Calculated properties

Compound; Symmetry; System; Method; Remark; Maximum zone-center phonon frequency (no LO-TO splitting) [1/cm]
tetragonal SbSO; I4/mmm; -2% strain applied along the [110] axis; PET-MAD-S 1.6 (machine-learned potential); without LO-TO splitting; 536
rhombohedral MgSc2Te4; R-3m; -; PET-MAD-S 1.6+D3(BJ) (machine-learned potential); without LO-TO splitting; 266